First-principles data

rock salt Al0.75Sc0.25N with As on 8.33% of the anion sites (relaxed lattice parameters and positions (zero stress), one Al₃₆Sc₁₂N₄₄As₄ SQS, no configurational averaging) was studied in r2SCAN+rVV10, where its average effective coordination number of Al equals 4.8, its average bond length l_av of Al equals 2.017 Å, its average effective coordination number of Sc equals 5.3, its average bond length l_av of Sc equals 2.200 Å, its average effective coordination number of N equals 5.0 and its average bond length l_av of N equals 2.047 Å. Within ωB97X-D3(BJ), the gas-phase reaction Hf(CH3)2Cp2 + Si(OH)3(Si(OH)3) → Hf(Si(OH)3)(CH3)Cp2 + Si(OH)3(CH3) (second reactant: a molecular model of an oxygen vacancy, which is an Si-Si bond; surface modeled: silica) (remark: another of the model's groups binds in the highest saddle, which may lie too low) is found to have an entropy of the singlet transition state for step 2 of 2 relative to the separated reactants at 298 K and 1 bar of -239.5 J/(mol K) and a zero-point part of the activation enthalpy with respect to the separated reactants in step 2 of the 2-step singlet mechanism of 16.9 kJ mol⁻¹. A Li-for-Ga substitution next to a S-for-N substitution in hexagonal gallium nitride (charge 0, spin 1/2, about Cs symmetry, nucleus: Ga with 4 N at 1.94 to 1.96 Å, 3.51 Å from the atom with the most spin, mean of 2 alike) was studied in PBEsol on HSE06 geometries (remark: the isotropic part lacks core polarization), where its gallium-69 contact hyperfine constant equals -8.37 MHz and its dipolar hyperfine coupling T(⁶⁹Ga) (A∥ = A_iso + 2T) equals 0.27 MHz. Within ωB97M-V/C-PCM//B3LYP-D4, Si–H bond oxidation in SiH(OH)₂-H by aqueous H₂O₂ (oxidation in a single elementary step, 1 molar etchant, 3 more waters included explicitly) (remark: this method missed its lab check) is found to have a free energy of activation ΔG_act (25 °C, max. rise from reactants or any prior minimum) of 127.4 kJ mol⁻¹ and a log₁₀(k_TST/s⁻¹) per bond (25 °C, [etchant] = 1 M) of -9.5.